Task: estimate the HSE06 hybrid DFT result for Pb4SSe2Te (Cmme, no. 67).
Answer: energy at which optical absorption first reaches 10 per micrometre 1.788 eV, reflectance (589 nm) 51.10 %, 589 nm refractive index 5.686, 193 nm refractive index 0.793 and extinction coefficient κ (λ = 193 nm) 1.418